DFT results

Task: estimate the r²SCAN+U result for perovskite TiGdO$_{3}$.
Answer: density 7.09 g/cm³ and energy above competing phases -60 meV/atom

Q: What does r2SCAN give for NaWSi2 (space group C2/m)?
A: The density is 5.61 g/cm³, the energy above competing phases is 39 meV/atom, the cohesive energy is 4.79 eV/atom and the states at Fermi level is 0.18 per eV per atom.

Task: estimate the r²SCAN+rVV10 result for Cs$_{8}$CrO$_{5}$N$_{9}$F (space group P1, No. 1).
Answer: density 4.03 g/cm³, energy above competing phases 29 meV/atom and cohesive energy 3.99 eV/atom

Q: What does PBEsol give for SrCoSi (space group P4/nmm)?
A: The density is 4.42 g/cm³, the energy above competing phases is -30 meV/atom and the states at Fermi level is 0.53 per eV per atom.

Q: What does r²SCAN+U give for NiCr3O6 (space group C2/m)?
A: The density is 4.94 g/cm³, the energy above competing phases is 107 meV/atom and the states at Fermi level is 0.27 per eV per atom.

Task: estimate the r2SCAN result for NaMg4 (space group P21/m).
Answer: density 1.60 g/cm³, energy above competing phases 17 meV/atom, cohesive energy 1.57 eV/atom and states at Fermi level 0.39 per eV per atom

Task: estimate the r²SCAN+rVV10 result for YCoGaTe5 (space group C2/m).
Answer: density 6.43 g/cm³, energy above competing phases 46 meV/atom, cohesive energy 3.78 eV/atom and states at Fermi level 0.21 per eV per atom

Task: estimate the r²SCAN+U result for Mn$_{3}$O$_{4}$H$_{2}$ (space group I2$_{1}$3, No. 199).
Answer: density 3.58 g/cm³ and energy above competing phases 87 meV/atom